DFT results

Task: estimate the DFT (PBEsol) result for RhSi (amorphous) (quenched from the melt) (remark: not fully relaxed; a learned potential made the glass).
Answer: shortest distance from Rh to the nearest Rh 2.65 Å, shortest distance from Rh to the nearest Si 2.25 Å and shortest distance from Si to the nearest Si 2.36 Å

Task: estimate the PBEsol ΔSCF on r²SCAN+rVV10 geometries result for a C atom (bonded to H, 2 C and Ru; one of 10 alike) of intact adsorbed RuCp2 on bare amorphous InGaZnO4 (coverage 0.86 per nm²) (remark: its lab check passed, but had no case like this; one small patch, and a learned potential made the glass; a bond of the surface opens).
Answer: core-level C 1s binding energy (from the vacuum level of the adsorbate-free surface, calibrated to one measured line) 291.29 eV

Task: estimate the optB88-vdW//r²SCAN+rVV10 result for the reaction Cl* + SiH2Cl2 → H* + SiHCl3 on Si0.5Ge0.5(100)-(2×1) with the dangling bond of each dimer atom saturated by one Cl (1.22 nm² periodic slab model) (remark: r2SCAN+rVV10 missed its lab check on barriers; one random arrangement of the alloy).
Answer: activation barrier (from the adsorbed state) 1.29 eV and transition-state energy (relative to the separated reactants) 0.95 eV

Q: What does PBEsol ΔSCF on r²SCAN+rVV10 geometries give for a surface Ir atom (bonded to 9 Ir, and to N of the adsorbate; 0.3 Å above the adsorbate-free surface's top heavy atom) beside reacted NF3 (split into FN (on Ir) and 2 × F (on Ir)) on bare Ir(111) surface (0.98 nm⁻² coverage) (remark: its lab check passed, but had no case like this; other products may be lower)?
A: The core-level Ir 4f7/2 binding energy (from the Fermi level, calibrated to one measured line) is 61.19 eV and the core-level Ir 4f7/2 binding-energy shift (relative to the substrate's own line) is 0.38 eV.

Q: What does r²SCAN+rVV10 give for atomic Cl adsorbed on Si(111), with one H on each top Si atom (coverage 0.87 per nm²) (remark: a bond of the surface opens; some Bader basins are ill defined)?
A: The net Bader charge on the adsorbate is -0.77 e.

Q: What does optB88-vdW//rev-vdW-DF2 give for CCOH adsorbed on the Cu (111) facet (remark: the same calculation in rev-vdW-DF2 missed its lab check)?
A: The formation energy (against CH4(g), H2O(g) and H2(g)) is 4.57 eV.

Task: estimate the r2SCAN meta-GGA result for Be on Ta's site in B-Ta2O5 (space group C2/c) (remark: this charge state isn't settled).
Answer: local moment on the Be atom (charge +2, in its PAW sphere) 0.00 μB and local moment on the Be atom (charge 0, in its PAW sphere) -0.01 μB

Q: What does DFT (PBEsol) give for the band of the antisymmetric N-H stretch of hydrogen-bonded NH2 bonded to N (mixed with the N-H stretch of NH bonded to Mo and N; one mode per cell) at the reacting site after the step N-MoF5* + N2H4 → N-MoF4(NHNH2)* + HF (earlier: MoF6 binds at N-H and loses F as HF; one surface proton had also moved) on β-Si3N4(0001) with NH2 and NH coverages of 6.0 and 6.0 nm⁻² (slab model with a cell area of 1.5 nm²) (remark: not checked against measurements; the product may have lower forms)?
A: The infrared intensity (per cell, field normal to the surface) is 0.5 km/mol.

Q: What does LAK on r²SCAN geometries give for an O atom (neighbours Ga at 1.83 Å (which has 4 O), Ga at 1.84 Å (5 O), Zn at 1.96 Å (4 O); 2.4 Å from the defect) at interstitial H (charge 0; as H on metal; nearest metals Zn at 1.9 Å, Ga at 2.2 Å, Ga at 2.8 Å, Ga at 2.9 Å and Ga at 3.0 Å) in a-GaZnO (Ga:Zn = 5:1) (remark: a learned potential made the glass; this form is never the stable one in HSE06)?
A: The net s spin on the atom (in its PAW sphere) is 0.002 electrons and the net p spin on the atom (in its PAW sphere) is 0.067 electrons.

Task: estimate the DFT-LDA result for polar orthorhombic (Pca21) HfO2 with Cd on 3.12% of the cation sites and compensating vacancies on 1.56% of the O sites (no applied stress, one quasirandom Hf31CdO63 supercell, lowest-energy route found for polarity inversion of 32 f.u., path unconstrained) (remark: not checked against measurements).
Answer: switching barrier 53.1 meV per formula unit

Q: What does optB88-vdW//rev-vdW-DF2 give for OH* dissociation to H* and O* on the Ru(10-11) surface (remark: the same calculation in rev-vdW-DF2 missed its lab check)?
A: The activation barrier from the adsorbed reactant is 0.77 eV.

Task: estimate the r²SCAN+rVV10 result for an isolated slab with 6 metal-atom layers built from bulk P42/nmc HfO2 in the (001) orientation (orientation given for a 3.6 × 3.6 × 5.2 Å bulk cell, each surface carrying 1 adsorbed HF per 25 Å²) (remark: not checked against measurements; the film left that phase as it relaxed, and what it became depends on the search; sensitive to the arrangement of H).
Answer: mean bond length of F bound to 2 cations (at the face with the higher vacuum level) 2.11 Å, mean Bader charge of F bound to 2 cations (at the face with the higher vacuum level) -0.75 e, mean bond length of O bound to 2 cations (at the face with the higher vacuum level) 1.98 Å, mean Bader charge of O bound to 2 cations (at the face with the higher vacuum level) -1.22 e, mean bond length of O bound to 3 cations (at the face with the higher vacuum level) 2.08 Å and mean Bader charge of O bound to 3 cations (at the face with the higher vacuum level) -1.31 e

Task: estimate the RPBE at r²SCAN's lattice result for a F dopant on a C site (F_C) in 4H-SiC (4H polytype, charge +1, Cs symmetry, atom: the defect's F, with 2 Si as neighbours).
Answer: single-atom (Einstein) wavenumber (stiffest axis, with all other atoms held) 350 cm-1

Task: estimate the B3LYP-D4/C-PCM with no outer waters result for the aqueous [Ti(H3SiO4)(OH)2(H2O)3]⁺ ion (distorted octahedral, singlet, ligand bound by 1 O, protonated at O ×3; ligand, in any protonation state: silicate).
Answer: highest harmonic wavenumber 3827 cm-1

Task: estimate the scalar-relativistic MP2 result for a two-atom system of uncharged B and C in free space (lowest electronic state found, head-on collision, vs. center-of-mass energy) (remark: not checked against measurements).
Answer: distance of closest approach (at 1 eV) 1.050 Å, distance of closest approach (at 3 eV) 1.006 Å, distance of closest approach (at 100 eV) 0.4921 Å, distance of closest approach (at 300 eV) 0.3152 Å, distance of closest approach (at 1000 eV) 0.1768 Å and distance of closest approach (at 3000 eV) 0.0878 Å

Q: What does r²SCAN+rVV10 give for the band of the rock of CH2 bonded to C and N (mixed with the rock of CH3 bonded to C; rock of CH3 bonded to N; the higher in wavenumber of 2 such; 2 modes per cell) at the reacting site before the step O-H* + O-Hf(NEtMe)3* → (O)2Hf(NEtMe)2* + HNEtMe (earlier: Hf(NEtMe)4 binds at O-H and loses NEtMe as HNEtMe) on amorphous SiO2 slab bearing 4.1 OH per square nanometer of surface (slab model with a cell area of 1.5 nm²) (remark: such values missed their lab check in r2SCAN+rVV10; one small patch, and a learned potential made the glass)?
A: The harmonic wavenumber of the band's lowest mode is 1156 cm-1 and the harmonic wavenumber of the band's highest mode is 1168 cm-1.

Task: estimate the a collision-limit estimate on r²SCAN-D4//PBE0-D3(BJ) result for the gas-phase reaction TaF5(SMe2) → TaF5 + Me2S (remark: not checked against measurements).
Answer: log10 of an upper bound on the high-pressure rate constant in s⁻¹ (200 °C) 7.4, log10 of an upper bound on the high-pressure rate constant in s⁻¹ (300 °C) 9.2 and log10 of an upper bound on the high-pressure rate constant in s⁻¹ (400 °C) 10.5

Task: estimate the RPBE ΔSCF on r²SCAN+rVV10 geometries result for a surface Ru atom (bonded to 6 Al and 4 Ru, and to C and S of the adsorbate; 0.2 Å above the adsorbate-free surface's top heavy atom) beside reacted thiophene (rearranged) on RuAl(110) (clean surface) (1.00 nm⁻² coverage) (remark: its lab check passed, but had no case like this; its calibration, in a metal, may not carry over; other products may be lower).
Answer: core-level Ru 3d5/2 binding energy (from the Fermi level, calibrated to one measured line) 279.32 eV

Task: estimate the r2SCAN meta-GGA result for a free-standing 0.57 nm diameter [100] nanowire of Ag (space group Fm-3m) (6 atoms per repeat) (remark: not checked against measurements).
Answer: excess energy over the bulk crystal (0 K) 0.885 eV/atom and excess energy per nominal surface area (0 K) 1.16 J/m²

Task: estimate the optB88-vdW//rev-vdW-DF2 result for MoO(ads) → Mo(ads) + O(ads) on C-covered Mo(110) (7.1 C atoms/nm²) (periodic surface cell of 1.12 square nanometres) (remark: the same calculation in rev-vdW-DF2 missed its lab check on clean surfaces' barriers; the layer has a lower arrangement that the search missed; the surface itself rearranges; the layer rearranges into a higher form than its reference, and a lower one may exist; the search may have missed a lower arrangement of the layer; may include a further rebuilding of the surface; only an estimate, as no saddle converged).
Answer: energy of the transition state less that on the clean surface, both relative to the gas -1.11 eV

Task: estimate the DFT (PBEsol) result for the band of the O-H stretch of OH bonded to two Al (the lower in wavenumber of 2 such; 3 modes per cell) at the reacting site before the step O-H* + MoF6 → O-MoF5* + HF on hydroxylated α-Al2O3(0001) with a bridging OH density of 15.3 nm⁻² (slab model with a cell area of 1.4 nm²) (remark: not checked against measurements).
Answer: infrared intensity (per cell, field normal to the surface) 21 km/mol

Q: What does r2SCAN meta-GGA give for a complex of O at an interstitial site and F at an interstitial site (O_i–F_i) in diamond-cubic Ge (space group Fd-3m) (most stable configuration of each charge state) (remark: one charge would lose its carrier to a band)?
A: The transition level above valence band (+1/-1) is -0.01 eV, the pressure coefficient of the transition level's height above the valence band (+1/-1) is -28 meV/GPa and the pressure coefficient of the transition level's depth below the conduction band (+1/-1) is 75 meV/GPa.

Q: What does CCSD(T)//ωB97X-D3(BJ) give for dissociative electron attachment to gas-phase CH3OO yielding O⁻ and OCH3 (parent molecule: methylperoxyl radical) (remark: not checked against measurements)?
A: The thermochemical threshold energy at 0 K is 1.14 eV.

Q: What does r2SCAN meta-GGA give for interstitial Cl in non-crystalline In-Zn oxide of metal ratio In:Zn = 1:2 (EF − E_CBM = 0, Δμ = 0 with respect to ½Cl2) (remark: a learned potential made the glass; not checked against measurements)?
A: The standard deviation over sites of the formation energy (charge -1) is 0.25 eV.